crystal, symmetry, theory, remark, result
Ho2 Rb3 Sb1 Te6, #12, r2SCAN+rVV10 shifted to the HSE06 gap, 4f levels left out, computed onset above band gap 0.14 eV; onset of direct absorption at 10 per μm 2.60 eV; direct absorption at 589 nm 0.00 per μm; efficiency of an ideal solar cell 0.5 μm thick by direct absorption 10.0 %
ordered SrTe0.5Se2.5, #18, r2SCAN+rVV10 shifted to the HSE06 gap, -, computed onset above band gap 0.44 eV; onset of direct absorption at 10 per μm 1.41 eV; direct absorption at 589 nm 35 per μm; efficiency of an ideal solar cell 0.5 μm thick by direct absorption 5.3 %
ordered Rb0.5K0.5Cl3, #10, r2SCAN+rVV10 shifted to the HSE06 gap, -, computed onset above band gap 0.12 eV; onset of direct absorption at 10 per μm 3.91 eV; direct absorption at 589 nm 0.00 per μm; efficiency of an ideal solar cell 0.5 μm thick by direct absorption 0.2 %
I2 Pb3 Te2, #12, r2SCAN+rVV10 shifted to the HSE06 gap, -, computed onset above band gap 0.15 eV; onset of direct absorption at 10 per μm 2.14 eV
Na1 S4 Tl2 U1, #10, r2SCAN+rVV10 shifted to the HSE06 gap, -, computed onset above band gap 0.39 eV; onset of direct absorption at 10 per μm 2.91 eV; direct absorption at 589 nm 1.0 per μm; efficiency of an ideal solar cell 0.5 μm thick by direct absorption 18.0 %
Fe1 S1 Se1, #14, r2SCAN shifted to the HSE06 gap, -, computed onset above band gap 0.50 eV; onset of direct absorption at 10 per μm 2.50 eV; direct absorption at 589 nm 0.00 per μm; efficiency of an ideal solar cell 0.5 μm thick by direct absorption 11.1 %
Cl5 Fe1 Pb1, #15, r2SCAN+U+rVV10 shifted to the HSE06 gap, -, computed onset above band gap 0.06 eV; onset of direct absorption at 10 per μm 3.61 eV; direct absorption at 589 nm 2.9 per μm; efficiency of an ideal solar cell 0.5 μm thick by direct absorption 21.5 %
Rb2AgF5, P4/mmm, r2SCAN shifted to the HSE06 gap, -, computed onset above band gap 0.57 eV; onset of direct absorption at 10 per μm 2.76 eV; direct absorption at 589 nm 0.00 per μm; efficiency of an ideal solar cell 0.5 μm thick by direct absorption 6.3 %
BiCd2InO6, R3, r2SCAN shifted to the HSE06 gap, -, computed onset above band gap 0.57 eV; onset of direct absorption at 10 per μm 2.82 eV; direct absorption at 589 nm 0.83 per μm; efficiency of an ideal solar cell 0.5 μm thick by direct absorption 16.9 %
Cl6 Eu1 K1 Rb2, #166, r2SCAN+rVV10 shifted to the HSE06 gap, -, computed onset above band gap 0.09 eV; onset of direct absorption at 10 per μm 4.43 eV; direct absorption at 589 nm 0.00 per μm; efficiency of an ideal solar cell 0.5 μm thick by direct absorption 5.6 %
PbY2O5, Pbam, r2SCAN shifted to the HSE06 gap, -, computed onset above band gap 0.23 eV; onset of direct absorption at 10 per μm 4.03 eV; direct absorption at 589 nm 0.00 per μm; efficiency of an ideal solar cell 0.5 μm thick by direct absorption 8.2 %
Mn1 O6 Os1 Ra1, #5, r2SCAN+U shifted to the HSE06 gap, -, computed onset above band gap 0.01 eV; onset of direct absorption at 10 per μm 1.59 eV; efficiency of an ideal solar cell 0.5 μm thick by direct absorption 29.1 %
Ac2PtO4, Cmce, r2SCAN shifted to the HSE06 gap, -, computed onset above band gap 0.55 eV; onset of direct absorption at 10 per μm 2.21 eV; direct absorption at 589 nm 0.30 per μm; efficiency of an ideal solar cell 0.5 μm thick by direct absorption 15.0 %
ordered Ba0.8Sr0.2H2, #166, r2SCAN shifted to the HSE06 gap, -, computed onset above band gap 1.11 eV; onset of direct absorption at 10 per μm 4.11 eV; direct absorption at 589 nm 0.00 per μm; efficiency of an ideal solar cell 0.5 μm thick by direct absorption 1.8 %
K2PmSmTe4, P2/m, r2SCAN+rVV10 shifted to the HSE06 gap, 4f levels left out, computed onset above band gap 0.80 eV; onset of direct absorption at 10 per μm 2.78 eV; direct absorption at 589 nm 0.00 per μm; efficiency of an ideal solar cell 0.5 μm thick by direct absorption 6.4 %
Sr2Ca2Bi2O, I4/mmm, r2SCAN shifted to the HSE06 gap + spin-orbit coupling, -, computed onset above band gap 0.18 eV; onset of direct absorption at 10 per μm 1.93 eV; direct absorption at 589 nm 13 per μm; efficiency of an ideal solar cell 0.5 μm thick by direct absorption 22.8 %